cassiterite (SnO₂) | WC (remark: doubtful: it includes the strain energy of another functional's geometry) | E − E(Fddd): -471.3 meV atom⁻¹